Simulation summary

HSEsol run on K2TlSc3O6 in C2/m finished: V/N = 13.6 Å³ per atom
r²SCANh run on Ni2Pd5O12 in P2/m finished: V/N = 11.7 Å³ per atom
r²SCAN+rVV10 run on LiSr4BiTe3 in P4/nmm finished: V/N = 34.5 Å³ per atom
r²SCAN+D4 run on SbSeCl in P321 finished: V/N = 30.5 Å³ per atom
DFT (r2SCAN) run on TaNiAs2 in Pnma finished: V/N = 16.1 Å³ per atom
r²SCAN+rVV10 run on LiBC in P63/mmc finished: V/N = 7.5 Å³ per atom
r²SCAN+rVV10 run on RbPd2Te2 in I4/mmm finished: V/N = 26.5 Å³ per atom
DFT (r2SCAN) run on MoAlSiH in Pnma finished: V/N = 11.3 Å³ per atom
r²SCAN+rVV10 run on Li8Ba3Ca3Si4N12 in P2 finished: V/N = 12.1 Å³ per atom
DFT (r2SCAN) run on Zr2GeSiSe2 in Immm finished: V/N = 19.0 Å³ per atom
DFT (r2SCAN) run on TaMoC in P31m finished: V/N = 13.1 Å³ per atom
r²SCAN+rVV10 run on GdHfW3(N2)(N3)23 in P1 finished: V/N = 15.2 Å³ per atom